First-principles data

H-terminated Si(100)-(2×1) (one H per dimer atom), O atom (bonded to 2 Si of the surface; accepting an H bond from O) of reacted H2O2 (split into O (on Si) and H2O (with no bond to the surface)), coverage 0.85 per nm² | PBEsol ΔSCF on r²SCAN+rVV10 geometries (remark: not checked against measurements; other products may be lower) | O 1s core-level shift with respect to O bound to H and another O in gaseous H₂O₂: -4.74 eV
a-InGaZnO₄ (cooling rate 270 K/ps), O atom (neighbours Ga at 1.84 Å (which has 4 O), Ga at 1.92 Å (4 O), In at 2.24 Å (5 O), In at 2.46 Å (6 O); 3.13 Å from the defect) at an O vacancy (charge +2; the missing O was bonded to 1 In, 1 Ga and 1 Zn; nearest metals Zn at 1.7 Å, In at 2.1 Å, Ga at 2.9 Å, Zn at 3.2 Å and Zn at 3.5 Å) | r²SCAN ΔSCF (remark: not checked against measurements; a learned potential made the glass; includes a lasting rearrangement of the glass; without the cell's charged background, about 0.2 eV higher per unit of positive charge) | O 1s XPS binding energy shift vs. the mean over O atoms in the defect-free film: 1.03 eV
Hf₀.₅Zr₀.₅O₂/SiO₂ gate stack on Si(001), O atom (bonded to 3 Hf at 2.04 to 2.15 Å; 1.3 Å into the amorphous Hf0.5Zr0.5O2 from the SiO2/Hf0.5Zr0.5O2 interface nearest the channel's lower face) in a stack | PBEsol ΔSCF on HSE06 geometries (remark: atoms' shifts narrowly missed their lab check; one small model of the interface; a final state kept from drawing electrons into an empty level; includes this model's interface dipole) | O 1s binding energy minus its mean inside the amorphous SiO₂ on the top side of the channel: -1.34 eV | initial-state term of the O 1s XPS chemical shift, measured from the mean peak position within the amorphous SiO₂ layer on the upper channel surface: -0.13 eV | total minus initial-state O 1s core-level shift, both relative to the mean line inside the amorphous SiO₂ on the channel's upper face: -1.21 eV
a-SiO₂ (4.1 OH/nm²), O atom (in a molecule with no bond to the surface; bonded to H and C; donating an H bond to O) of intact adsorbed tBuCOOH, coverage 0.69 per nm² | PBEsol ΔSCF on r²SCAN+rVV10 geometries (remark: not checked against measurements; one small patch, and a learned potential made the glass; the surface is metastable, as it has a lower form) | core-level O 1s binding-energy shift (relative to O bonded to H and C in gaseous tBuCOOH): -0.43 eV
amorphous In-Ga-Zn-O (In:Ga:Zn = 2:2:1), O atom (neighbours Ga at 1.92 Å (which has 4 O), In at 2.15 Å (6 O), In at 2.36 Å (6 O), In at 2.39 Å (6 O); 2.35 Å from the defect) at interstitial H (charge -1; as H on metal; nearest metals Ga at 1.5 Å, Ga at 2.5 Å, In at 2.6 Å, In at 3.0 Å and In at 3.1 Å) | LAK ΔSCF on r²SCAN geometries (remark: not checked against measurements; a learned potential made the glass; usually not the lowest form at this charge; includes a lasting rearrangement of the glass; without the cell's charged background, about 0.2 eV higher per unit of positive charge) | O 1s XPS binding energy shift vs. the mean over O atoms in the defect-free film: -0.24 eV
a-Al₂O₃ on a-InGa₃Zn₂O₈, O atom (bonded to 1 H at 0.96 Å, 1 Ga at 1.85 Å and 1 Zn at 2.16 Å; bonded to the added H; 0.8 Å into the amorphous InGa3Zn2O8 from the interface) at interstitial H (charge +1; 0.7 Å into the amorphous InGa3Zn2O8 from the interface) in a stack | r²SCAN ΔSCF on HSE06 geometries (remark: atoms' shifts narrowly missed their lab check; one small model of the interface; includes a wider rearrangement of the stack) | EB(O 1s, with defect) − EB(O 1s, same atom without defect): 1.54 eV
beta-silicon nitride (P6₃/m), O_N–Oᵢ pair, charge -1, on the N site with 3 Si at 1.73 Å, atom: O with 2 Si at 1.61 to 1.93 Å, part of the defect | r²SCAN ΔSCF (remark: such values missed their lab check) | ΔEB(O 1s) relative to O_N (q = +1): -4.84 eV | initial-state component of the O 1s XPS chemical shift, referenced to oxygen substituting for nitrogen in the +1 charge state: -4.82 eV | final-state component of the O 1s CLS (vs. O_N with q = +1): -0.02 eV
H-terminated 4H-SiC(0001) (one H per surface Si), O atom (in ClMoO2; bonded to Mo; one of 2 alike) of the adsorbed product of the step Si-H* + MoO2Cl2 → Si-MoO2Cl* + HCl, coverage 1.02 per nm² | PBEsol ΔSCF on r²SCAN+rVV10 geometries (remark: not checked against measurements; the product may have lower forms; less sure, as electrons probably drifted into a level that the hole pulls down) | O 1s binding energy minus that of O bonded to Mo in gaseous MoO₂Cl₂: -2.07 eV
bare C54-TiSi2(001), O atom (bonded to Si and Ti of the surface) of reacted N2O (split into N2 (on Ti) and O (on Si and Ti)), coverage 0.64 per nm² | PBEsol ΔSCF on r²SCAN+rVV10 geometries (remark: not checked against measurements; the thin slab distorts; the surface is metastable, as it has a lower form; other products may be lower) | O 1s core-level shift (CLS) from O bound to N in gas-phase N₂O after conversion to the vacuum scale by adding the adsorbate-free surface's work function: -7.93 eV
amorphous In-Ga-Zn-O (In:Ga:Zn = 1:2:1), O atom (neighbours Ga at 1.84 Å (which has 5 O), Zn at 1.96 Å (4 O), In at 2.10 Å (5 O); 2.51 Å from the defect) at an O vacancy holding one H (charge -1; as H on metal; the missing O was bonded to 3 Ga; nearest metals In at 1.6 Å, Zn at 1.7 Å, In at 2.6 Å, Ga at 2.7 Å and Zn at 3.9 Å) | r²SCAN ΔSCF (remark: not checked against measurements; a learned potential made the glass; metals trap two of the electrons, and in HSE06 such forms are almost never as stable as charge +1; without the cell's charged background, about 0.2 eV higher per unit of positive charge) | O 1s XPS binding energy shift vs. the mean over O atoms in the defect-free film: -0.17 eV
SiO2 on Si(001) (model 3), O atom (bonded to 2 Si at 1.63 to 1.64 Å with an angle of 132°; 2.5 Å from the defect's centre; 2.8 Å into the amorphous SiO2 from the interface) at an O vacancy (charge 0; 2.7 Å into the amorphous SiO2 from the interface) in a stack | r²SCAN ΔSCF on HSE06 geometries (remark: atoms' shifts narrowly missed their lab check; one small model of the interface) | O 1s BE shift (reference: mean peak position inside the amorphous SiO₂, defect absent): -0.49 eV
monoclinic zirconium dioxide (P2₁/c), As_O, charge -1, on the O site with 3 Zr at 2.05 to 2.16 Å, atom: O with 3 Zr at 2.09 to 2.20 Å and 1 O at 2.67 Å, 2.7 Å from the defect | PBEsol ΔSCF on r²SCAN geometries (remark: such values missed their lab check) | O 1s XPS chemical shift vs. the equivalent site in the defect-free crystal: -0.60 eV | ΔEB(O 1s) relative to the perfect-crystal O site average: -0.82 eV
Al₂O₃/Al₀.₂₅Ga₀.₇₅N(0001), O atom (bonded to 3 Al at 1.71 to 1.87 Å; 2.7 Å from the defect's centre; 5.2 Å into the amorphous Al2O3 from the interface at the Ga face (0001) of Al0.25Ga0.75N) at an O vacancy (charge +1; spin moment 1 μB; 3.2 Å into the amorphous Al2O3 from the interface at the N face (000-1) of Al0.25Ga0.75N) in a stack | HSE06 ΔSCF (remark: atoms' shifts narrowly missed their lab check; one small model of the interface; the glass has partly ordered; the mean of any spin-split line) | O 1s BE shift (reference: mean peak position inside the amorphous Al₂O₃, defect absent): 0.88 eV
amorphous form of In₂O₃, O atom (neighbours In at 2.07 Å (which has 4 O), In at 2.11 Å (5 O), In at 2.16 Å (6 O); 2.58 Å from the defect) at an O vacancy (charge 0; the missing O was bonded to 3 In; nearest metals In at 1.7 Å, In at 2.1 Å, In at 2.3 Å, In at 3.3 Å and In at 4.0 Å) | r²SCAN ΔSCF (remark: not checked against measurements; a learned potential made the glass; the structure isn't a minimum in HSE06; it may ionize in a larger cell) | O 1s XPS binding energy shift vs. the mean over O atoms in the defect-free film: -0.15 eV
amorphous In-Ga-Zn-O (In:Ga:Zn = 5:1:6), O atom (neighbours Zn at 1.93 Å (which has 4 O), Zn at 2.10 Å (4 O), In at 2.13 Å (5 O), In at 2.42 Å (4 O); 3.05 Å from the defect) at an O vacancy holding one H (charge -1; as H on metal; the missing O was bonded to 2 In and 2 Zn; nearest metals In at 1.6 Å, In at 1.9 Å, In at 2.5 Å, Zn at 2.5 Å and Zn at 2.8 Å) | LAK ΔSCF on r²SCAN geometries (remark: not checked against measurements; a learned potential made the glass; it may ionize in a larger cell; metals trap two of the electrons, and in HSE06 such forms are almost never as stable as charge +1; includes a lasting rearrangement of the glass; without the cell's charged background, about 0.2 eV higher per unit of positive charge) | O 1s XPS binding energy shift vs. the mean over O atoms in the defect-free film: -0.52 eV
0.25 ML O(hcp)/Ru(0001)-(2×2), O atom (bonded to C and Hf, and to Ru of the surface; one of 2 alike) of intact adsorbed Hf(OMe)4, coverage 0.99 per nm² | r²SCAN ΔSCF on r²SCAN+rVV10 geometries (remark: not checked against measurements) | core-level O 1s binding-energy shift (relative to O bonded to C and Hf in gaseous Hf(OMe)4, after adding the adsorbate-free surface's work function): -0.82 eV | initial-state part of the O 1s shift (relative to O bonded to C and Hf in gaseous Hf(OMe)4, after adding the adsorbate-free surface's work function): 1.78 eV | final-state (screening) part of the O 1s shift (relative to O bonded to C and Hf in gaseous Hf(OMe)4, after adding the adsorbate-free surface's work function): -2.60 eV